tetragonal Sr₄SCl₆ (P4₂/nmc) | r2SCAN+rVV10 | NN Sr–S separation 2.84 Å | NN Sr–Cl separation 2.91 Å
triclinic Co(PO₄)(OH) (P-1) | r2SCAN+U | electron effective mass m* 8.60 m₀
YbIrF7 (P21) | r²SCAN | mean Yb Bader volume 11.8 Å³ | mean Ir Bader volume 12.1 Å³ | mean F Bader volume 14.0 Å³
trigonal SrPtPuO₆ (P-31c) | HSE | theoretical smallest valence-to-conduction band separation at the same k-point 2.15 eV
orthorhombic La₄Au₃Sn (Pmm2) | r²SCAN | occupation n_5s per Sn atom 1.4 | tin 5s band centre (filled states only, Fermi level at zero) -7.21 eV | occupation n_5p per Sn atom 3.0 | tin 5p band centre (filled states only, Fermi level at zero) -1.77 eV
La4Zn2N (C2/m) | r²SCAN | occupation n_5d per La atom 2.2 | lanthanum 5d band centre (filled states only, Fermi level at zero) -1.40 eV | occupation n_4f per La atom 0.1 | lanthanum 4f band centre (filled states only, Fermi level at zero) -1.45 eV | occupation n_3d per Zn atom 9.9 | zinc 3d band centre (filled states only, Fermi level at zero) -7.14 eV
orthorhombic PtBr₂Cl₂ (Cmmm) | r2SCAN+rVV10 | ΔEf -0.5 eV atom⁻¹
olivine-type NaGdGeO₄ | r²SCAN | C11 152 GPa | C12 64.1 GPa | C13 64.8 GPa | C22 147 GPa | C23 58.5 GPa | C33 150 GPa
tetragonal Ca₂Pd₄InSi₃ (P-4m2) | r²SCAN | absolute value of eQV_zz/h at the indium nucleus 131 MHz | highest NQR transition frequency for In 21.8 MHz
orthorhombic RbHg₂F₅ (Cmcm) | r²SCAN | NN Hg–F separation 2.25 Å | NN Rb–F separation 2.77 Å
τ-V₂Co₂₁B₆ | r²SCAN | occupation n_3d per V atom 3.9 | vanadium 3d band centre (filled states only, Fermi level at zero) -2.59 eV | occupation n_3d per Co atom 7.8 | cobalt 3d band centre (filled states only, Fermi level at zero) -2.65 eV | occupation n_2p per B atom 2.9 | boron 2p band centre (filled states only, Fermi level at zero) -4.76 eV
trigonal RbPdIrO₆ (P312) | HSE | max. abs. magnetic moment per Ir atom (within atomic spheres) 0.69 μ_B | max. abs. magnetic moment per O atom (within atomic spheres) 0.26 μ_B
monoclinic Pd₈SbTe₂ (C2/m) | r²SCAN | occupation n_5s per Te atom 1.7 | tellurium 5s band centre (filled states only, Fermi level at zero) -12.50 eV | occupation n_5p per Te atom 4.0 | tellurium 5p band centre (filled states only, Fermi level at zero) -4.88 eV
V5Mo4Ni (P4/mmm) | r²SCAN | volume dependence of the magnetic moment, ∂ln m/∂ln V 3.95 | inverse volume compressibility 224 GPa
CdMoF6 (R-3) | r2SCAN+U | mean Cd Bader volume 14.3 Å³ | mean Mo Bader volume 10.5 Å³ | mean F Bader volume 15.5 Å³
monoclinic Tl₃SmY₂Se₆ (C2/m) | r2SCAN+rVV10 shifted to the HSE06 gap | zero-frequency electronic refractive index 2.72 | ion-clamped dielectric constant 7.42 | real part of the complex refractive index at 589 nm 2.98 | zero-frequency electronic birefringence Δn(0) 0.088 | birefringence Δn at 589 nm 0.116 | direct absorption onset at α = 1 μm⁻¹ 2.83 eV